r2SCAN with HSE06 band edges run on ilmenite-type ZnSnO3 (R-3, rhombohedral), v(Sn) (remark: further charges may be stable) finished: emission linewidth at 300 K for hole capture by the 0 charge state = 0.52 eV
HSE06 hybrid DFT run on Cu2ZnSi0.625Ge0.375S4 (Pmn21), random alloy finished: computed electronic band gap = 2.2 eV
r2SCAN+rVV10 run on AlPSe3S (P1, triclinic), (021)-oriented surface, terminated by 2 Se, with AlP beneath and, on the other side, SeS-terminated, with AlP beneath finished: average surface energy of the two slab faces = 0.50 J/m², occupied surface-state energy referenced to the valence band top = 0.39 eV, tensile surface stress averaged over both faces and all in-plane directions = 0.4 N/m
HSE06 hybrid DFT run on alpha-P3N5 (C2/c, monoclinic), O(N), Wyckoff position 8f (0.13, 0.36, 0.19) finished: ε(+/−) − Ev = 3.17 eV, Ec − ε(+/−) = 1.89 eV
r2SCAN+rVV10 run on YAuGeTe3 (Cmcm, orthorhombic) finished: layer thickness d (between outermost atomic centres) = 5.08 Å, interlayer spacing in the crystal = 7.38 Å, d_min (interlayer, atom to atom) = 3.81 Å
HSE06 hybrid DFT run on SrSnS3 (Pnma, orthorhombic), Sr(Sn) (remark: further charges may be stable) finished: ε(0/2−) − Ev = 1.32 eV, Ec − ε(0/2−) = 0.28 eV
HSE06 hybrid DFT run on C3H3InO6 (P63, hexagonal), Zn(In) (remark: further charges may be stable) finished: ε(0/−) − Ev = 1.24 eV, Ec − ε(0/−) = 5.57 eV
r2SCAN+rVV10 with HSE06 band edges run on MgHgSn2P4 (I-4, tetragonal), v(Mg) (remark: further charges may be stable) finished: zero-phonon line energy E_ZPL for capture of a hole by the defect with charge 0 = 0.70 eV, Franck-Condon shift dFC for capture of a hole by a center of charge 0 = 0.16 eV, average phonon energy ⟨ħω⟩ for hole trapping at a defect of charge 0 = 23 meV, lower limit on the Huang–Rhys factor for hole capture by a center of charge 0 = 7.0, ΔEb (classical, nonradiative hole capture, q = 0) = 0.46 eV, PL peak position for radiative hole capture by the 0 charge state = 0.54 eV
r2SCAN meta-GGA run on TaMoN (P4/nmm, tetragonal), neutral v(Ta), in the tantalum-rich limit finished: E_form = 2.2 eV
HSE06 hybrid DFT run on matlockite-type BaClF (P4/nmm), (001) surface, ending in Cl over Ba, from the bulk band edges finished: valence band maximum below the vacuum level = 8.3 eV
r2SCAN meta-GGA run on Ca4Ni3(CN)2C (C2/m, monoclinic), (100)-oriented surface, Ca-terminated, with N beneath finished: work function φ = 3.0 eV
r2SCAN meta-GGA run on V4MoFe (P4/mmm, tetragonal), (100)-oriented surface, V2Mo-terminated, with V2Fe beneath and, on the other side, V2Fe-terminated, with V2Mo beneath finished: average surface energy of the two slab faces = 2.92 J/m², tensile surface stress averaged over both faces and all in-plane directions = 1.4 N/m